Calculated properties

a single interstitial Zn atom in a-MgAl2O4 (q = +2 e, averaged over the simulation cells) was studied in HSE06 on r2SCAN geometries (remark: not checked against measurements; a learned potential made the glass; a lower path may be missing), where its energy barrier to migrate 10 Å from the most stable site equals 1.93 eV.
Within binary-encounter-Bethe (BEB) theory on Hartree-Fock orbitals with an ωB97M-V threshold, gaseous Hf(NH2) (name: amidohafnium) (remark: not checked against measurements; its ionization threshold is unsure; Hartree-Fock's electronic state may differ from DFT's) is found to have a total electron ionization cross section at 8 eV of 0.895 Å², a total electron ionization cross section at 10 eV of 2.26 Å², a total electron ionization cross section at 12 eV of 3.44 Å², a total electron ionization cross section at 15 eV of 4.88 Å², a total electron ionization cross section at 20 eV of 6.64 Å² and a total electron ionization cross section at 30 eV of 8.37 Å².
An N atom (in C6H19AlN3; bonded to H, 2 C and Al) of reacted Al(NMe2)3 (turned into C6H19AlN3 (with H from the slab, on Si)) on Si(100)-(2×1), with one H on each dimer atom (coverage 0.85 per nm²) was studied in HSE06 ΔSCF on r2SCAN+rVV10 geometries (remark: not checked against measurements; other products may be lower), where its binding-energy shift of the N 1s photoelectron peak relative to N attached to 2 C and one Al in gaseous tris(dimethylamino)alane equals 2.13 eV.
An H atom (neighbours In at 1.79 Å (which has 4 O), In at 2.39 Å (5 O); nearest O at 2.62 and 2.63 Å) at an O vacancy holding one H (charge +1; as H on metal; the missing O was bonded to 4 In; nearest metals In at 2.0 Å, In at 2.3 Å, In at 2.6 Å, In at 2.6 Å and In at 3.5 Å) in amorphous indium gallium zinc oxide with an atomic ratio of In:Ga:Zn = 4:1:1 was studied in r2SCAN meta-GGA (remark: such values missed their lab check, which had only other elements; a learned potential made the glass), where its C_Q (e²qQ/h) of ²H equals 0.054 MHz and its ηQ equals 0.09.
the reaction cyclo[C(CH2CH3)CH(O)CHCHCHCH]* → cyclo[C(CH2CH2)CH(O)CHCHCHCH]* + H* on Ru(10-15) was studied in rev-vdW-DF2 (remark: not checked against measurements), where its ΔE_rxn (species adsorbed separately) equals -0.35 eV.
Within transition-state theory on r2SCAN+rVV10, the reaction O-H* + MoCp2H2 → O-MoH2(C5H5)* + CpH (MoCp2H2 = bis(cyclopentadienyl)dihydridomolybdenum) on hydroxylated monoclinic ZrO2(-111), with 4.5 bridging OH per nm² (1.33 nm² cell, gas at 10 Pa) (remark: this method missed its lab check on sticking probabilities) is found to have a log kb (base 10, backward reaction, s⁻¹) at 250 °C of 7.3 and a base-10 logarithm of the reactive sticking coefficient, 250 °C of -9.9.
Within a mean-field microkinetic model on r2SCAN+rVV10//rev-vdW-DF2 (worse than guessing on published processes), thermal ALD of WSi2 on Si-terminated tetragonal WSi2(112) from W(CH3)6, then SiH2I2 (doses: 10 Pa for 2 s then 100 Pa for 10 s, with 5 s purges) (remark: this model missed its lab check; growth from the precursor alone may be false; the model has no sink for the precursor's carbon, so any that stays limits growth; some by-products' volatility is assumed; saturation is unsure, as dense layers rebuild the surface; self-limited growth, off the film's composition, with solid C favoured; the precursor alone deposits more if its residues can form a compound; growth that counts as self-limited may still rise with the dose) is found to have a net Si loading per cycle at T = 400 °C of 1.0 atoms/nm² and a net W loading per cycle at T = 400 °C of 4.7 atoms/nm².
Within rev-vdW-DF2, cyclo[CH2CH2CH2CH2CH2] adsorbate on the Si-terminated (10-12) surface of NbSi2 (remark: this method missed its lab check on binding energies) is found to have a G_ads (harmonic), 10 Pa, 200 °C of 0.71 eV, a G_ads (harmonic), 10 Pa, 300 °C of 0.93 eV and a G_ads (harmonic), 10 Pa, 400 °C of 1.16 eV.
the third transition state in the aqueous cleavage of the Si-O bond of SiF3-OSiH3 (a cluster model of SiO2) by HF with H3O⁺ (3 further explicit waters, etchant at 1 mol/L, its parts already together, associative path; at this point: Si-O breaks) was studied in B3LYP-D4/C-PCM, where its Si-O bond distance (bond to the leaving group) equals 2.409 Å and its magnitude of the unstable-mode frequency equals 88 cm^-1.
Within PBE0-D3(BJ)//ωB97X-D3(BJ), cleavage of the W(CO)2–PH3 bond in gas-phase W(CO)2(PH3) (remark: not checked against measurements) is found to have a dissociation energy at 0 K of 2.08 eV.
Within CCSD(T)//ωB97X-D3(BJ), gaseous WSF (name: fluorosulfidotungsten) (remark: not checked against measurements; spin-contaminated) is found to have an ionization energy without geometry relaxation of 9.18 eV.
Within HSE06 on r2SCAN geometries, an O atom (bonded to 2 In and 1 Zn; 2.73 Å from the defect) at interstitial H (charge -1; as H on metal; nearest metals In at 1.8 Å, In at 2.8 Å, Zn at 3.1 Å, Ga at 3.1 Å and Zn at 3.3 Å) in amorphous InGaZnO4 (cooled at 270 K/ps) (remark: such values missed their lab check; a learned potential made the glass; usually not the lowest form at this charge) is found to have an electric quadrupole coupling constant C_Q of the O-17 nucleus of 4.38 MHz.